Q: What does PBEsol give for the (100) surface of RuCoSi2 (P21) (4.6 Å film)?
A: The surface energy is 2.78 J m-2.

Q: What does PBE give for the (100) surface of Pt3Ni4 (C2/m) (10.7 Å film)?
A: The surface energy is 2.02 J m-2.

Q: What does PBE give for a (001)-oriented surface of α-cristobalite silicon dioxide (#96) (5.3-Å-thick slab) (remark: doubtful: it includes the strain energy of another functional's geometry)?
A: The surface energy is 1.90 J m-2.
In the lab, SiO2 (amorphous) shows a mean surface energy of 0.259 J/m² (296 K, surface in air, HF solution calorimetry).

Q: What does LDA give for a (101)-oriented surface of PdPb₂ (#140) (4.5-Å-thick slab) (remark: doubtful: it includes the strain energy of another functional's geometry)?
A: The surface energy is 0.80 J m-2.

Task: estimate the PET-OMat-S (machine-learned potential) result for a (110)-oriented surface of niobium mononitride (NbN) (#109) (4.1-Å-thick slab).
Answer: surface energy 2.44 J m-2

Task: estimate the PET-OMAD-S (machine-learned potential) result for a (001)-oriented surface of rutile-type tungsten dioxide (6.8-Å-thick slab).
Answer: surface energy 1.79 J m-2

Q: What does r²SCAN give for a (111)-oriented surface of L12 Fe₃Pd (4.3-Å-thick slab) (remark: doubtful: it includes the strain energy of another functional's geometry)?
A: The surface energy is 1.97 J m-2.

Q: What does r²SCAN give for a (100)-oriented surface of BAl₂P₂As (#44) (5.5-Å-thick slab)?
A: The surface energy is 1.06 J m-2.

Q: What does PBE give for a (010)-oriented surface of cubic palladium diselenide (6.3-Å-thick slab)?
A: The surface energy is 0.18 J m-2.

Task: estimate the PBE result for the (010) surface of TaGeSi (Fdd2) (6.5 Å film) (remark: doubtful: it includes the strain energy of another functional's geometry).
Answer: surface energy 1.85 J m-2

Task: estimate the PBE result for a (112̄0)-oriented surface of GaBP₂ (#156) (8.8-Å-thick slab).
Answer: surface energy 0.42 J m-2

Task: estimate the PBE result for a (112̄0)-oriented surface of scandium aluminate (ScAlO₃) (#161) (10.1-Å-thick slab) (remark: doubtful: it includes the strain energy of another functional's geometry).
Answer: surface energy 1.46 J m-2

Task: estimate the PBEsol result for the (001) surface of rock-salt TiN (Fm-3m) (8.4 Å film).
Answer: surface energy 1.54 J m-2

Q: What does revPBE give for a (010)-oriented surface of ZrGa2-type TiAl₂ (6.1-Å-thick slab) (remark: doubtful: it includes the strain energy of another functional's geometry)?
A: The surface energy is 1.58 J m-2.

Q: What does PBEsol give for a (010)-oriented surface of calcium zirconium sulfide (CaZrS₃) (#62) (5.5-Å-thick slab)?
A: The surface energy is 0.96 J m-2.

Q: What does PET-OMat-S (machine-learned potential) give for a (112̄0)-oriented surface of WAlN₂ (#156) (5.9-Å-thick slab)?
A: The surface energy is 1.56 J m-2.

Q: What does LDA give for a (010)-oriented surface of AlGa₂B₃N₆ (#8) (8.6-Å-thick slab) (remark: doubtful: it includes the strain energy of another functional's geometry)?
A: The surface energy is 0.35 J m-2.

Q: What does r²SCAN give for a (0001)-oriented surface of tantalum digermanide (TaGe₂) (#180) (11.2-Å-thick slab) (remark: doubtful: it includes the strain energy of another functional's geometry)?
A: The surface energy is 1.86 J m-2.

Q: What does PBE+D3 give for a (101̄0)-oriented surface of wurtzite indium(III) phosphide (#186) (3.6-Å-thick slab)?
A: The surface energy is 0.58 J m-2.
In the lab, InP (F-43m) shows a surface energy of 0.86 J/m² (single crystal, (110) face, indentation bend fracture).

Task: estimate the PBE result for the (11-20) surface of LuHf2Zr (P-6m2) (4.8 Å film) (remark: doubtful: it includes the strain energy of another functional's geometry).
Answer: surface energy 1.55 J m-2

Task: estimate the PET-OMat-S (machine-learned potential) result for a (010)-oriented surface of chromium arsenide (CrAs) (#62) (7.2-Å-thick slab).
Answer: surface energy 1.27 J m-2

Q: What does PW91 give for a (010)-oriented surface of ordered Ta₀.₅Nb₀.₅P₂ (#8) (4.9-Å-thick slab) (remark: doubtful: it includes the strain energy of another functional's geometry)?
A: The surface energy is 1.97 J m-2.

Q: What does PET-OMat-S (machine-learned potential) give for a (100)-oriented surface of CoZrP₂ (#129) (5.4-Å-thick slab)?
A: The surface energy is 1.58 J m-2.

Task: estimate the PET-OMat-S (machine-learned potential) result for a (010)-oriented surface of In₃PSb₂ (#44) (6.7-Å-thick slab).
Answer: surface energy 0.38 J m-2